Simulation summary

compound & space group & system & measured & method & result \\
\hline
zincblende GaSb & - & -1.6% (001) biaxial strain & unstrained GaSb (F-43m): density 5.6 g/cm³ (solid at its melting point) & r2SCAN meta-GGA & mass density 5.619 g/cm³; average nearest-neighbor distance 2.639 Å; shortest Ga–neighbor distance in the first coordination shell 2.639 Å; d_max from Ga to its first coordination shell 2.639 Å; lattice strain Δd/d0 of the (001) planes 1.347 % \\
Ba2 S5 Zr2 & P4/mmm, no. 123 & - & - & r2SCAN meta-GGA & mass density 4.403 g/cm³; average nearest-neighbor distance 2.687 Å; lattice parameter along the a axis 5.033 Å; length of lattice vector c 9.194 Å; mean distance between the sulfur site and the 2 closest atoms 2.503 Å \\
Al9 Co1 Ru1 W1 & R3, no. 146 & - & - & GGA-PBEsol & mass density 5.640 g/cm³; average nearest-neighbor distance 2.583 Å; lattice parameter along the a axis 4.854 Å; length of lattice vector c 25.39 Å; mean distance between the tungsten site and the 12 closest atoms 2.767 Å \\
A15 Nb₃In & - & -2% (001) biaxial strain & - & r2SCAN meta-GGA & mass density 8.905 g/cm³; average nearest-neighbor distance 2.665 Å; shortest In–neighbor distance in the first coordination shell 2.928 Å; d_max from In to its first coordination shell 2.989 Å; lattice strain Δd/d0 of the (001) planes 2.224 % \\
Ni4 Ta1 V1 & Pmmn, no. 59 & - & - & r2SCAN meta-GGA & mass density 10.67 g/cm³; average nearest-neighbor distance 2.476 Å; lattice parameter along the a axis 3.110 Å; lattice parameter b 7.720 Å; length of lattice vector c 6.052 Å; mean distance between the tantalum site and the 12 closest atoms 2.647 Å \\
Cu1 In1 S1 Se1 & P1, no. 1 & P1 atomic arrangement with 58% mixed pairs & - & r2SCAN meta-GGA & mass density 5.252 g/cm³; average nearest-neighbor distance 2.376 Å; lattice parameter along the a axis 6.937 Å; lattice parameter b 6.939 Å; length of lattice vector c 8.048 Å \\
Cu2 Hg1 Pb1 Se2 Te2 & C2, no. 5 & - & - & r2SCAN meta-GGA & mass density 6.961 g/cm³; average nearest-neighbor distance 2.535 Å; lattice parameter along the a axis 13.59 Å; lattice parameter b 6.100 Å; length of lattice vector c 6.098 Å; cell angle beta (conventional cell) 116.5 degrees \\
La4AgZn2Al & C2 & - & - & GGA-PBEsol & mass density 6.597 g/cm³; average nearest-neighbor distance 3.191 Å; lattice parameter along the a axis 9.139 Å; lattice parameter b 15.78 Å; length of lattice vector c 9.133 Å; cell angle beta (conventional cell) 109.7 degrees \\
Ba1 Ca1 Se1 Te1 & P2₁/m, no. 11 & Pm atomic arrangement with 50% mixed pairs & - & HSE06 hybrid DFT & mass density 4.647 g/cm³; average nearest-neighbor distance 3.150 Å \\
Ba2 O6 Sc1 Sr1 & Fm3̄m, no. 225 & - & - & r2SCAN meta-GGA & mass density 4.925 g/cm³; average nearest-neighbor distance 2.293 Å; lattice parameter along the a axis 8.788 Å; mean distance between the scandium site and the 6 closest atoms 2.052 Å \\
Sn3Se4 & Pbam & - & - & GGA-PBEsol & mass density 5.815 g/cm³; average nearest-neighbor distance 2.738 Å; lattice parameter along the a axis 8.118 Å; lattice parameter b 11.74 Å; length of lattice vector c 4.029 Å; average first-shell bond length around the Sn site 2.992 Å \\
Au4 Ge2 Mn1 Ni1 S8 & Amm2, no. 38 & - & - & GGA-PBEsol & mass density 6.707 g/cm³; average nearest-neighbor distance 2.272 Å; lattice parameter along the a axis 7.611 Å; lattice parameter b 7.517 Å; length of lattice vector c 11.28 Å; mean distance between the gold site and the 4 closest atoms 2.464 Å \\